Calculated properties

compound; case; functional; remark; result
the aqueous cleavage of the Sn-O bond of Sn(OH)3-OSn(OH)3 (a cluster model of SnO2) by H3PO4; 1 further explicit water, etchant at 1 mol/L, a path on which the metal first binds the new group; r²SCAN-D4/SMD//B3LYP-D4; "this method missed its lab check; rough, as its top isn't a saddle; the metal has fewer neighbors than in many solids, so may react far more easily than its film; the metal may hold too few waters; ωB97M-V's barriers on metals are below measured ones; forms with a further bridge, which can be much lower, were left out"; "activation free energy at 25 °C (largest rise from the reactants or any earlier minimum, on or off the pathway) 48.7 kJ/mol; common logarithm of the transition-state theory (TST) rate per bond per second in 1 molar etchant at 25 °C 4.3"
acid hydrolysis of the Si–N bond in the silicon nitride cluster model SiF3-NHSiH3 by H3O⁺ in aqueous solution; extra explicit waters: 4, etchant: 1 M, mechanism: associative; ωB97M-V/SMD//B3LYP-D4; "this method missed its lab check; probably too high, as the hydronium must stay beside the bond"; "reactant-complex free energy at 25 °C, referenced to the free reactants 27.4 kJ/mol; ΔG‡(TS1) vs. separated reactants (Si–O formation, 25 °C) 38.3 kJ/mol; relative Gibbs energy of intermediate 1 (adduct, 25 °C, separated reactants = 0) 36.4 kJ/mol; Gibbs free energy of TS2 (2 H transfers) relative to the separated reactants at 25 °C 37.4 kJ/mol; second-intermediate free energy referenced to the free reactants (adduct, 25 °C) -3.2 kJ/mol; ΔG of the product complex vs. separated reactants (25 °C) -39.3 kJ/mol"
pristine Mo(110) slab; "band of the rock of CH3 bonded to Al and Mo (the higher in wavenumber of 2 such; one mode per cell) at the reacting site after the step AlHMe2 → AlMe2* + H*, 1.1 nm² surface cell"; PBEsol; "such values missed their lab check in r2SCAN+rVV10; the product may have lower forms"; vibrational frequency in the harmonic approximation 618 cm-1
pristine cobalt (0001) substrate; "surface Co atom (bonded to H and 9 Co; level with the adsorbate-free surface's top heavy atom; one of 2 alike) beside the adsorbed product of the step BH3 → BH2* + H*, surface coverage 1.19 nm⁻²"; PBEsol ΔSCF on r²SCAN+rVV10 geometries; "its lab check passed, but had no case like this; the product may have lower forms; about the mean of a spin-split line"; Co 2p3/2 CLS relative to the substrate component -0.15 eV